DFT results

When Nb5Ge3B (space group P63/mcm) is calculated with r2SCAN, the G-modulus is 120 GPa and the elastic modulus is 301 GPa. We ran the study of doping limits (r²SCAN+rVV10, against HSE06's band edges) on GeAs2Te4 (space group R-3m) and found that its EC − EF at the n-type doping limit is 0.50 eV and its p-type pinning energy relative to the VBM is -0.12 eV. We ran r2SCAN on zinc-blende thallium phosphide and found that its formation enthalpy is 0.15 eV/atom. We ran r2SCAN on the neutral V_O defect in tetragonal zirconium oxysulfide (O-rich growth conditions) and found that its E_form is 4.81 eV.